{"formula": "InGaZnO4 in the amorphous state", "case": "O atom (neighbours Ga at 1.91 Å (which has 4 O), In at 2.08 Å (4 O), In at 2.16 Å (5 O), Zn at 2.25 Å (6 O); 2.68 Å from the defect) at an O vacancy (charge +1; the missing O was bonded to 2 In and 2 Ga; nearest metals In at 2.0 Å, Ga at 2.1 Å, Ga at 2.3 Å, In at 2.6 Å and Zn at 2.9 Å)", "xc": "LAK on r2SCAN geometries", "remark": "not checked against measurements; a learned potential made the glass; it may ionize in a larger cell; this form is never the stable one in HSE06", "A_iso(¹⁷O) [MHz]": -60.2, "principal value of A(¹⁷O) with the smallest magnitude [MHz]": -53.1, "¹⁷O hyperfine principal value (intermediate in magnitude) [MHz]": -53.3, "largest-magnitude principal value of the ¹⁷O hyperfine tensor [MHz]": -74.3}